When Si_In-substituted γ-InSe (R3m) at an Si fraction of 3.12% on the In site, 5.3×10²⁰ cm⁻³ (bulk van der Waals crystal, ordered neutral dopants on the site next to 3 Se and 1 In in the layer's upper half along z, lattice fixed at undoped-host r2SCAN+rVV10 values, 3m site, without spin-orbit coupling) is calculated with TASK on r2SCAN+rVV10 geometries (remark: not checked against measurements; another form is close in energy, and other methods may prefer it), the electron Fermi energy (E_F − E_c) from the unperturbed host band structure at the same carrier concentration is 0.687 eV and the DOS at the Fermi level in the rigid-band approximation (undoped host, same electron density) is 4.5e+21 per eV per cm³. When Zr on Mo's site beside O on S's site in free-standing monolayer 2H-MoS2 is calculated with rev-vdW-DF2 (remark: not checked against measurements), the pairing energy (neutral pair from neutral constituents, isolated defects minus complex) is 0.60 eV. We ran HSE06 on r2SCAN geometries on the P vacancy at the P-core 90° Shockley partial in InP (space group F-43m, No. 216) (Burgers vector 1/6⟨112⟩, line along ⟨110⟩, glide plane (111), core structure: glide set, with the double-period reconstruction, one defect per 16.7 Å of line) (remark: the same calculation in r2SCAN missed its lab check in Si; includes the potential of a charged line, which depends on the cell; a neighbour fills the vacancy at the core or in the bulk) and found that its binding energy to the dislocation (positive = attractive) at a Fermi level 0.55 eV above the VBM is 1.17 eV and its binding energy to the dislocation (positive = attractive) at a Fermi level 1.35 eV above the VBM is 2.27 eV. We ran HSE06 (relaxed in HSE06) on H interstitial in amorphous Al-Sn-Zn-O (Al:Sn:Zn = 1:2:4) (remark: a learned potential made the glass; not checked against measurements; some of its traps are shallow in r2SCAN, and may ionise in a larger cell) and found that its std. dev. across sites of the relative energy of OH with two neighboring trapped electrons vs. the hydride (charge -1) is 0.42 eV. We ran RPBE on a single Ti adatom on Ir(111) under 1.5% of biaxial compression (remark: the same calculation in r2SCAN+rVV10 missed its lab check on metal adatoms) and found that its adatom adsorption energy E_ads (gas-phase atom as zero, negative if bound) is -5.972 eV. When the surface reaction RhF6_ads → RhF5_ads + F_ads on Rh(111) with 5.0 × 10¹⁴ cm⁻² of preadsorbed C2H5 (in-plane cell area 1.01 nm²) is calculated with rev-vdW-DF2, the rhodium-fluorine distance in the activated complex (bond being broken) is 3.28 angstrom, the magnitude of the TS imaginary frequency with the slab atoms held fixed is 21 cm⁻¹, the net adsorbate charge at the transition state from Bader analysis is -1.91 e and the ΔZPE‡ (forward) is -0.04 eV. We ran r2SCAN+rVV10 on the reaction In-O + NH3 → In-NH2 + H-O of one molecule with one In-O bond in In2O3 in non-crystalline form (at one 2.21 Å bond picked for a low transition state, with the attacked In bonded to 5 O, and the leaving O to 4 In at angles of 86°, 94° and 146° to the bond, in the product) (remark: a learned potential made the glass; other bonds change too) and found that its internuclear distance r between the attacked indium and the leaving oxygen is 3.12 angstrom, its In–N_mol distance at the attacked In is 2.14 angstrom, its distance between the N of the molecule and the transferred H is 2.74 angstrom and its distance of the transferred hydrogen atom from the leaving oxygen atom is 1.03 angstrom. When a germanium dangling bond back-bonded to three germanium atoms near the interface of GeO2 with Ge(001) (0.9 Å into the Ge from interface 1, total charge 0, reaction: Ge-Cl + H2O → Ge-OH + HCl) is calculated with r2SCAN + harmonic transition-state theory (remark: one path at one site in one model; the products have a lower arrangement; only H's modes are counted, with one too many at the saddle; no tunnelling; not checked against measurements), the factor by which the reverse reaction is faster with hydrogen than with deuterium at 125 °C is 1.4 and the factor by which the reverse reaction is faster with hydrogen than with deuterium at 400 °C is 1.2.